DFT-r2SCAN predicts that FeNiAs4 in P2/m, monoclinic has a Fe–As nearest-neighbor distance of 2.33 Å and a Ni–As nearest-neighbor distance of 2.38 Å.
DFT-r2SCAN gives Y2In2Al in P4/mbm, tetragonal an Al-site V_zz of -0.22 ×10²¹ V/m², an EFG asymmetry (Al) of 0.00, an absolute value of eQV_zz/h at the aluminum nucleus of 0.773 MHz and a highest Al NQR frequency of 0.232 MHz.